Calculated properties

DFT (PBEsol) gives neutral Va<sub>Hf</sub> in a sheet of hafnium telluride (HfTe<sub>2</sub>) (calculated in a cell of 36 atoms) a height between the outermost atoms of 3.582 Å, a mean outward shift of the defect site's first shell of neighbours of -0.036 Å and a largest shift of a host atom of 0.071 Å. DFT (PBEsol) gives Si<sub>2</sub>C<sub>3</sub> in C2/m a formation energy of 0.59 eV/atom. r2SCAN meta-GGA predicts that the (11-20) surface of Zn<sub>3</sub>SeTe<sub>2</sub> in P3m1 (t<sub>film</sub> = 8.5 Å) has a mean distance to the nearest neighbour of 2.505 Å, a distance between the film's outermost nuclei of 6.984 Å and a shortest distance between two atoms of 2.385 Å. RPBE gives the (010) surface of TiMoCo in Ima2 (11.7 Å film) a density of states within about 0.2 eV of the Fermi level of 1.186 states/eV per atom.